| Compound | Space group | Functional | Remark | Energy of mixing ΔE_mix (reference states: Sb₂Se₃ and As₂Se₃, both in space group Pnma) [meV atom⁻¹] |
|---|---|---|---|---|
| Sb₃As₅Se₁₂ | #6 | LDA | doubtful: it includes the strain energy of another functional's geometry | 13.24 |
| Sb₅As₃Se₁₂ | #6 | LDA | doubtful: it includes the strain energy of another functional's geometry | 12.84 |
| SbAs₃Se₆ | #26 | SOGGA | doubtful: it includes the strain energy of another functional's geometry | 7.506 |